Computed values

AMSET without the carriers' screening of phonons (r²SCAN's bands fitted to HSE06's, with spin-orbit coupling) run on Na2 O2 Pd1 in Immm finished: relative contribution of polar optical phonons to hole scattering in the pure crystal at 600 K = 96 %, ratio of the maximum p-type power factor along the best axis to the worst-axis power factor at the same carrier concentration (AMSET, 600 K) = 19.6, maximum p-type power factor along the best axis at 600 K from AMSET = 15.0 μW/(cm K²), AMSET-predicted p-type electrical conductivity at a carrier density of 10¹⁹ cm⁻³ and T = 600 K = 1 S/cm, hole mobility at p = 10¹⁹ cm⁻³ and 600 K (AMSET) = 1 cm2/V·s